DFT results

crystal  symmetry  case  theory  remark  result
Ag8Mo3O12(AsO4)  P-4m2  (110) surface, slab: large  DFT (r2SCAN)  -  r2SCAN-calculated fluorine adsorption energy ΔE_F 1.02 eV
Pd3 Sb4 Zr3  I4̄3d, No. 220  -  DFT (r2SCAN)  -  cell volume per atom 21 Å3/atom
Ga4 N16 Nb1 Sb3 Zn8  P1, No. 1  -  HSEsol  -  magnetic moment 0.0 Bohr magnetons per atom
Nd4 O5 Se1  P3̄m1, No. 164  (011̄2) surface  RPBE  on (01−12), C next to Nd, H to O  RPBE energy of CH₄ fragments coadsorbed on neighboring sites 0.73 eV